Relaxed structures from a DFT study of Ge on Al's site at the Sb core of the 90° Shockley partial in AlSb (F-43m)

They can include metastable forms and reference structures, such as a clean host or a free molecule. Learned potentials proposed many of the starting structures, and made any amorphous part.

The defect in the dipole's cell (Al287GeSb288, charge -1), relaxed in r2SCAN:
576
Lattice="21.3824 -21.4636 0.0156 23.9224 21.4636 -0.0279 0 0 17.4789" pbc="T T T"
Sb 22.246 -18.344 0.036
Al 24.744 -17.443 0.031
Sb 17.065 -14.753 0.032
Sb 24.629 -14.767 0.019
Al 19.593 -13.857 0.029
Al 27.116 -13.833 0.007
Sb 11.96 -11.191 0.035
Sb 19.558 -11.174 0.018
Al 14.496 -10.269 0.009
Al 22.085 -10.284 0.011
Sb 22.12 -7.604 0.007
Al 32.091 -6.807 0.003
Al 9.371 -6.673 0.027
Al 17.091 -6.694 0.005
Sb 39.417 -4.066 0.019
Sb 9.278 -3.993 0.03
Al 4.173 -3.124 0.028
Al 19.789 -3.126 -0.003
Sb 41.54 -0.463 0.049
Sb 23.028 3.127 -0.011
Sb 38.576 3.071 0.031
Sb 15.639 3.263 -0.009
Al 41.092 4.027 0.022
Al 18.129 4.086 -0.003
Sb 33.331 6.637 0.029
Sb 18.202 6.741 -0.001
Sb 25.689 6.711 -0.006
Al 20.701 7.627 -0.008
Al 28.227 7.595 0
Al 35.879 7.557 0.025
Sb 20.72 10.295 -0.001
Sb 28.265 10.277 0.002
Al 15.714 11.127 0.013
Al 23.226 11.192 -0.006
Al 30.799 11.171 0.017
Sb 15.678 13.783 0.049
Sb 23.182 13.866 -0.003
Sb 30.771 13.857 0.005
Al 18.152 14.73 0
Al 25.694 14.76 -0.003
Sb 25.58 17.435 -0.005
Al 20.504 18.331 0.011
Al 34.603 -3.334 0.125
Sb 3.788 -0.457 0.112
Al 1.236 0.448 0.051
Al 8.666 0.427 0.072
Al 38.971 0.386 0.061
Al 33.312 3.929 0.067
Al 15.096 0.675 0.318
Sb 35 -0.752 0.446
Al 12.735 0.662 1.407
Sb 13.322 -3.895 2.025
Al 13.26 -6.6 2.124
Sb 31.297 -0.512 2.118
Sb 37.481 -0.484 2.125
Al 26.477 0.459 2.094
Sb 11.943 3.171 2.061
Al 7.069 4.072 2.149
Al 14.387 4.152 2.148
Al 9.475 7.628 2.119
Sb 18.484 -18.331 2.222
Al 20.996 -17.428 2.221
Sb 20.871 -14.753 2.209
Sb 28.365 -14.73 2.173
Al 15.752 -13.902 2.219
Al 23.383 -13.862 2.202
Sb 15.748 -11.195 2.202
Sb 23.338 -11.186 2.193
Sb 30.824 -11.186 2.16
Al 33.343 -10.363 2.173
Al 18.287 -10.285 2.206
Al 25.846 -10.284 2.189
Al 10.696 -10.24 2.219
Sb 33.326 -7.72 2.17
Sb 18.328 -7.594 2.206
Sb 25.869 -7.611 2.183
Sb 10.707 -7.525 2.208
Al 20.871 -6.705 2.194
Al 28.381 -6.731 2.171
Sb 28.474 -4.056 2.167
Sb 5.493 -3.998 2.22
Sb 21.006 -4.023 2.195
Al 30.984 -3.187 2.171
Al 15.967 -3.068 2.161
Al 23.551 -3.113 2.175
Al 38.16 -3.092 2.173
Sb 23.911 -0.446 2.157
Al 19.042 0.445 2.21
Al 42.8 0.465 2.205
Sb 4.609 3.111 2.198
Sb 19.297 3.12 2.182
Sb 26.839 3.124 2.159
Al 37.2 3.835 2.228
Al 21.805 4.032 2.179
Al 29.422 3.987 2.164
Sb 37.141 6.575 2.205
Sb 21.924 6.708 2.178
Sb 29.508 6.68 2.176
Sb 14.453 6.793 2.179
Al 16.964 7.615 2.184
Al 24.44 7.615 2.178
Al 32.066 7.554 2.222
Sb 16.971 10.271 2.195
Sb 24.48 10.294 2.181
Sb 32.092 10.264 2.201
Al 19.462 11.18 2.182
Al 27.003 11.192 2.184
Sb 19.417 13.849 2.179
Sb 26.977 13.874 2.185
Al 21.913 14.75 2.182
Al 29.503 14.783 2.192
Sb 21.794 17.421 2.178
Al 24.284 18.327 2.178
Sb 23.941 20.999 2.194
Al 35.814 -6.838 2.267
Sb 35.764 -4.196 2.339
Al 8.02 -3.045 2.253
Sb 16.549 -0.449 2.253
Al 5.112 0.456 2.268
Sb 34.547 2.988 2.283
Sb 7.713 -0.371 2.422
Al 33.796 0.389 2.497
Sb 12.774 -0.407 3.938
Ge 39.121 0.386 4.174
Sb 14.503 -7.523 4.346
Sb 32.086 -4.255 4.335
Sb 39.463 -4.023 4.33
Al 27.289 -3.131 4.349
Al 12.163 -3.003 4.269
Sb 27.58 -0.46 4.326
Al 30.088 0.447 4.256
Sb 15.555 3.112 4.31
Al 25.582 4.033 4.346
Al 10.741 4.118 4.271
Sb 10.725 6.775 4.292
Sb 22.256 -18.337 4.406
Al 24.756 -17.437 4.4
Sb 17.077 -14.764 4.397
Sb 24.631 -14.765 4.386
Al 19.602 -13.862 4.393
Al 27.13 -13.869 4.374
Sb 11.959 -11.194 4.396
Sb 19.565 -11.182 4.384
Sb 27.076 -11.202 4.369
Al 22.09 -10.289 4.378
Al 29.579 -10.329 4.35
Al 14.485 -10.235 4.374
Sb 29.571 -7.675 4.355
Sb 22.125 -7.611 4.372
Al 32.09 -6.888 4.354
Al 17.067 -6.659 4.387
Al 24.643 -6.705 4.365
Al 9.451 -6.547 4.397
Sb 17.165 -3.97 4.394
Sb 24.767 -4.03 4.358
Sb 9.482 -3.814 4.403
Al 4.146 -3.134 4.394
Al 19.755 -3.106 4.376
Sb 3.788 -0.462 4.393
Sb 20.148 -0.445 4.446
Al 15.273 0.425 4.41
Al 1.263 0.459 4.383
Al 22.704 0.459 4.376
Sb 23.042 3.127 4.359
Sb 30.668 3.082 4.375
Sb 38.608 3.08 4.416
Sb 8.247 3.254 4.367
Al 18.055 4.011 4.358
Al 41.127 4.018 4.383
Sb 33.328 6.618 4.427
Sb 18.169 6.686 4.365
Sb 25.703 6.716 4.356
Al 13.219 7.647 4.36
Al 20.673 7.593 4.36
Al 28.242 7.611 4.355
Al 35.876 7.553 4.379
Sb 13.212 10.295 4.362
Sb 20.706 10.267 4.36
Sb 28.291 10.303 4.363
Al 15.729 11.132 4.384
Al 23.212 11.175 4.366
Al 30.828 11.219 4.375
Sb 15.712 13.783 4.411
Sb 23.173 13.85 4.366
Sb 30.837 13.926 4.369
Al 25.682 14.748 4.368
Al 18.174 14.761 4.356
Sb 25.561 17.422 4.366
Al 20.567 18.339 4.375
Al 34.519 -3.311 4.529
Sb 41.728 -0.446 4.455
Al 33.304 3.903 4.465
Al 8.829 0.664 4.706
Sb 34.07 -0.681 5.016
Al 11.188 0.652 5.787
Sb 31.409 -0.662 6.277
Sb 11.916 3.166 6.438
Sb 30.835 -11.18 6.534
Al 28.376 -6.754 6.541
Sb 28.45 -4.089 6.537
Sb 21.015 -4.029 6.547
Sb 13.31 -3.892 6.543
Al 30.965 -3.283 6.505
Al 38.249 -3.156 6.528
Al 23.557 -3.118 6.544
Sb 38.01 -0.459 6.451
Al 26.438 0.482 6.524
Sb 19.271 3.111 6.547
Sb 26.818 3.143 6.541
Al 14.409 4.039 6.508
Al 21.793 4.019 6.538
Al 29.385 4.029 6.531
Sb 14.44 6.708 6.525
Sb 21.918 6.7 6.544
Sb 29.493 6.711 6.549
Al 9.486 7.624 6.493
Al 16.942 7.587 6.549
Al 24.437 7.602 6.541
Sb 24.476 10.281 6.547
Al 19.46 11.163 6.54
Al 26.999 11.174 6.549
Sb 19.426 13.834 6.528
Al 29.489 14.756 6.549
Sb 18.491 -18.323 6.61
Al 21.004 -17.426 6.599
Sb 20.873 -14.751 6.583
Sb 28.367 -14.719 6.575
Al 23.386 -13.863 6.575
Al 15.801 -13.845 6.576
Sb 15.769 -11.155 6.555
Sb 23.336 -11.187 6.566
Al 18.307 -10.271 6.566
Al 25.844 -10.289 6.552
Al 33.344 -10.321 6.561
Al 10.695 -10.242 6.578
Sb 33.34 -7.67 6.562
Sb 18.344 -7.59 6.556
Sb 25.862 -7.62 6.551
Sb 10.705 -7.528 6.578
Al 35.847 -6.824 6.608
Al 20.883 -6.704 6.555
Al 13.255 -6.6 6.552
Sb 5.467 -4.032 6.57
Al 7.98 -3.068 6.569
Al 15.922 -3.036 6.601
Sb 23.918 -0.453 6.553
Al 4.898 0.447 6.624
Al 18.828 0.453 6.615
Al 42.923 0.493 6.611
Sb 4.604 3.124 6.575
Al 37.293 4.009 6.597
Al 7.073 4.083 6.579
Sb 37.197 6.698 6.567
Al 32.048 7.584 6.581
Sb 16.964 10.25 6.565
Sb 32.085 10.285 6.565
Sb 26.965 13.854 6.55
Al 21.922 14.744 6.557
Sb 21.813 17.416 6.558
Al 24.305 18.332 6.562
Sb 24.059 21.015 6.59
Sb 35.826 -4.17 6.657
Sb 7.385 -0.447 6.664
Sb 34.75 3.079 6.664
Sb 16.219 -0.364 6.769
Al 35.534 0.5 6.9
Sb 11.152 -0.434 8.301
Al 11.793 -3.032 8.632
Sb 27.748 -0.452 8.637
Al 30.343 0.449 8.555
Al 39.183 0.457 8.639
Al 10.752 4.101 8.634
Al 27.128 -13.818 8.747
Sb 27.093 -11.154 8.739
Al 14.496 -10.264 8.745
Al 29.605 -10.283 8.718
Sb 14.536 -7.57 8.714
Sb 22.123 -7.599 8.746
Sb 29.623 -7.616 8.726
Al 32.136 -6.752 8.74
Al 17.09 -6.692 8.744
Al 24.647 -6.7 8.737
Sb 32.198 -4.077 8.727
Sb 39.475 -4.109 8.706
Sb 17.22 -4.015 8.736
Sb 24.775 -4.02 8.731
Al 19.784 -3.125 8.736
Al 27.303 -3.113 8.713
Sb 20.16 -0.463 8.732
Al 22.684 0.464 8.716
Sb 8.308 3.117 8.733
Sb 23.025 3.131 8.729
Sb 30.697 3.108 8.687
Sb 15.638 3.262 8.729
Al 25.565 4.039 8.725
Al 18.129 4.085 8.734
Sb 18.203 6.741 8.735
Sb 25.686 6.715 8.733
Sb 10.716 6.755 8.675
Al 13.222 7.602 8.708
Al 20.7 7.63 8.729
Al 28.225 7.598 8.739
Al 35.873 7.575 8.748
Sb 13.215 10.253 8.712
Sb 20.719 10.299 8.732
Sb 28.264 10.28 8.741
Al 15.718 11.127 8.749
Al 23.228 11.187 8.736
Sb 23.188 13.86 8.742
Sb 30.769 13.858 8.744
Al 18.182 14.692 8.718
Al 25.699 14.756 8.742
Sb 25.588 17.43 8.746
Al 20.553 18.315 8.741
Sb 22.262 -18.337 8.788
Al 24.758 -17.433 8.777
Sb 24.641 -14.756 8.76
Sb 17.074 -14.738 8.771
Al 19.604 -13.849 8.768
Sb 11.957 -11.177 8.769
Sb 19.563 -11.167 8.758
Al 22.09 -10.279 8.75
Al 9.369 -6.671 8.765
Sb 9.276 -3.992 8.77
Al 4.181 -3.127 8.776
Sb 41.685 -0.465 8.752
Al 8.663 0.428 8.815
Al 1.296 0.46 8.836
Sb 38.599 3.095 8.777
Al 33.31 3.938 8.795
Al 41.122 4.047 8.765
Sb 33.328 6.645 8.761
Al 30.798 11.172 8.753
Sb 15.693 13.786 8.783
Al 34.723 -3.274 8.894
Sb 3.829 -0.457 8.876
Al 15.097 0.674 9.057
Sb 35.275 -0.661 9.371
Al 12.734 0.661 10.145
Sb 37.882 -0.653 10.686
Sb 13.321 -3.893 10.764
Sb 31.317 -0.501 10.81
Al 26.469 0.464 10.83
Sb 11.943 3.17 10.799
Sb 28.368 -14.727 10.914
Al 23.388 -13.857 10.941
Sb 15.747 -11.185 10.94
Sb 23.343 -11.181 10.931
Sb 30.828 -11.182 10.899
Al 33.347 -10.362 10.909
Al 18.288 -10.28 10.944
Al 25.851 -10.278 10.927
Sb 33.335 -7.716 10.906
Sb 18.327 -7.59 10.945
Sb 25.877 -7.605 10.919
Sb 10.707 -7.521 10.947
Al 20.871 -6.702 10.932
Al 28.39 -6.723 10.906
Al 13.26 -6.599 10.864
Sb 21.003 -4.021 10.933
Sb 28.488 -4.046 10.896
Al 38.256 -3.296 10.917
Al 31.002 -3.179 10.903
Al 15.966 -3.067 10.901
Al 23.547 -3.111 10.911
Sb 23.906 -0.444 10.896
Sb 4.615 3.112 10.945
Sb 19.297 3.122 10.921
Sb 26.836 3.129 10.897
Al 37.184 3.892 10.947
Al 21.804 4.036 10.919
Al 29.418 3.992 10.902
Al 7.073 4.075 10.892
Al 14.388 4.149 10.886
Sb 37.133 6.613 10.929
Sb 21.922 6.714 10.918
Sb 29.506 6.683 10.915
Sb 14.454 6.791 10.916
Al 9.478 7.63 10.858
Al 16.965 7.61 10.921
Al 24.439 7.616 10.921
Sb 16.973 10.265 10.931
Sb 24.479 10.294 10.926
Sb 32.09 10.269 10.937
Al 19.466 11.173 10.922
Al 27.003 11.191 10.927
Sb 19.421 13.841 10.923
Sb 26.977 13.872 10.932
Al 21.916 14.743 10.927
Al 29.504 14.78 10.935
Sb 21.797 17.416 10.931
Al 24.287 18.327 10.927
Sb 18.492 -18.322 10.97
Al 21.005 -17.421 10.967
Sb 20.874 -14.747 10.95
Al 15.754 -13.888 10.954
Al 10.694 -10.235 10.958
Al 35.83 -6.861 11.009
Sb 5.495 -4.001 10.968
Al 8.022 -3.046 10.998
Sb 16.548 -0.448 10.993
Al 19.041 0.447 10.952
Al 5.125 0.458 11.035
Al 42.802 0.474 10.961
Sb 34.533 3.034 11.031
Al 32.062 7.561 10.956
Sb 23.942 21.001 10.95
Sb 35.793 -4.212 11.109
Sb 7.722 -0.372 11.173
Al 33.779 0.444 11.274
Sb 12.773 -0.407 12.678
Al 12.165 -3.004 13.01
Al 30.105 0.444 12.972
Al 38.895 0.448 13.027
Al 10.743 4.114 13.011
Sb 10.723 6.77 13.03
Al 24.755 -17.438 13.143
Sb 17.065 -14.76 13.134
Sb 24.628 -14.766 13.127
Al 19.595 -13.863 13.132
Al 27.127 -13.871 13.114
Sb 11.959 -11.188 13.135
Sb 19.562 -11.183 13.122
Sb 27.072 -11.204 13.108
Al 22.088 -10.29 13.116
Al 29.576 -10.333 13.089
Al 14.485 -10.232 13.115
Sb 29.565 -7.68 13.091
Sb 22.124 -7.612 13.109
Sb 14.504 -7.521 13.086
Al 32.086 -6.902 13.091
Al 17.067 -6.658 13.128
Al 24.643 -6.705 13.1
Al 9.453 -6.549 13.14
Sb 32.078 -4.268 13.065
Sb 39.458 -4.087 13.148
Sb 17.165 -3.969 13.134
Sb 24.766 -4.029 13.09
Sb 9.485 -3.817 13.145
Al 4.141 -3.135 13.14
Al 19.755 -3.105 13.116
Al 27.287 -3.129 13.076
Sb 3.769 -0.464 13.145
Sb 27.59 -0.457 13.051
Sb 41.485 -0.461 13.074
Al 1.234 0.453 13.149
Al 22.706 0.459 13.118
Sb 15.555 3.112 13.05
Sb 23.042 3.129 13.098
Sb 30.664 3.084 13.112
Sb 38.559 3.111 13.117
Sb 8.249 3.252 13.108
Al 18.056 4.011 13.098
Al 25.582 4.033 13.088
Al 41.101 4.024 13.114
Sb 18.169 6.686 13.106
Sb 25.704 6.715 13.097
Al 13.216 7.639 13.097
Al 20.672 7.596 13.104
Al 28.243 7.609 13.098
Al 35.872 7.561 13.123
Sb 13.206 10.285 13.099
Sb 20.703 10.271 13.108
Sb 28.292 10.3 13.105
Al 15.725 11.106 13.123
Al 23.21 11.176 13.11
Al 30.83 11.217 13.117
Sb 23.168 13.852 13.116
Sb 30.839 13.923 13.112
Al 18.172 14.708 13.119
Al 25.679 14.748 13.112
Sb 25.555 17.423 13.116
Al 20.53 18.334 13.107
Sb 22.255 -18.339 13.152
Sb 20.149 -0.444 13.187
Al 15.273 0.425 13.151
Al 33.288 3.934 13.218
Sb 33.32 6.64 13.167
Sb 15.706 13.751 13.157
Al 34.505 -3.321 13.281
Al 8.836 0.663 13.453
Sb 33.997 -0.694 13.724
Al 11.194 0.652 14.531
Sb 31.375 -0.687 15.014
Al 30.939 -3.315 15.237
Sb 11.919 3.166 15.178
Al 14.411 4.04 15.249
Al 9.481 7.614 15.231
Sb 18.453 -18.339 15.335
Al 20.975 -17.442 15.331
Sb 20.855 -14.764 15.321
Sb 28.362 -14.725 15.314
Al 23.372 -13.874 15.313
Al 15.794 -13.848 15.319
Sb 15.767 -11.157 15.296
Sb 23.326 -11.197 15.304
Sb 30.825 -11.192 15.273
Al 18.305 -10.273 15.306
Al 25.834 -10.299 15.29
Al 33.335 -10.339 15.299
Al 10.698 -10.247 15.324
Sb 33.319 -7.694 15.303
Sb 18.344 -7.592 15.295
Sb 25.85 -7.629 15.287
Sb 10.708 -7.533 15.32
Al 35.826 -6.857 15.346
Al 28.363 -6.766 15.278
Al 20.884 -6.705 15.294
Al 13.256 -6.601 15.293
Sb 28.424 -4.1 15.266
Sb 5.468 -4.034 15.31
Sb 21.019 -4.029 15.285
Sb 13.312 -3.893 15.284
Al 38.184 -3.165 15.311
Al 7.981 -3.069 15.309
Al 23.561 -3.119 15.281
Al 15.924 -3.036 15.342
Sb 23.93 -0.454 15.29
Sb 37.868 -0.488 15.264
Al 42.71 0.447 15.307
Al 26.455 0.476 15.261
Sb 4.604 3.121 15.315
Sb 19.271 3.112 15.288
Sb 26.82 3.139 15.281
Al 21.793 4.018 15.279
Al 29.387 4.022 15.277
Al 37.272 4.006 15.338
Al 7.073 4.079 15.318
Sb 14.438 6.707 15.265
Sb 21.918 6.699 15.285
Sb 29.496 6.705 15.291
Sb 37.189 6.694 15.307
Al 16.942 7.584 15.291
Al 24.438 7.6 15.282
Al 32.049 7.587 15.332
Sb 16.962 10.245 15.31
Sb 24.476 10.279 15.289
Sb 32.086 10.286 15.309
Al 19.456 11.161 15.294
Al 27 11.173 15.29
Sb 19.415 13.831 15.305
Sb 26.965 13.853 15.291
Al 21.904 14.757 15.297
Al 29.489 14.754 15.29
Sb 21.78 17.435 15.304
Al 24.275 18.34 15.3
Sb 23.912 21.014 15.301
Sb 35.781 -4.216 15.403
Sb 7.384 -0.449 15.404
Al 4.897 0.445 15.363
Al 18.829 0.453 15.356
Sb 34.727 3.088 15.395
Sb 16.219 -0.364 15.51
Al 35.384 0.48 15.629
Sb 11.155 -0.435 17.042
Al 30.361 0.437 17.323
Al 11.795 -3.033 17.371
Sb 27.76 -0.459 17.379
Sb 30.701 3.098 17.432
Al 10.752 4.1 17.374
Sb 10.715 6.753 17.415
Al 13.22 7.601 17.449
Sb 27.074 -11.172 17.479
Al 29.585 -10.311 17.458
Sb 29.584 -7.652 17.466
Sb 14.537 -7.574 17.455
Al 24.644 -6.704 17.477
Sb 32.108 -4.154 17.463
Sb 17.223 -4.016 17.475
Sb 24.774 -4.023 17.471
Al 27.303 -3.12 17.456
Sb 20.165 -0.465 17.47
Al 22.692 0.46 17.453
Sb 8.31 3.116 17.471
Al 25.567 4.035 17.466
Sb 13.211 10.251 17.454
